Computed values

Formula, Space group, Functional, Remark, Formation enthalpy [eV/atom], measured
tetragonal perovskite BaTiO3, -, r2SCAN+rVV10, -, -3.53, "formation enthalpy -1659.8 kJ/mol, or -3.4405 eV/atom (298 K)"
rhombohedral scandium aluminum oxide ScAlO3, R32, SevenNet-0 (machine-learned potential), -, -3.24, -
tetragonal ordered Sc0.5In0.5N, P4/mmm, SevenNet-l3i5+D3(BJ) (machine-learned potential), -, -0.94, -
ZnMnTe2, C2/m, DFT (LDA), doubtful: it includes the strain energy of another functional's geometry, -0.03, -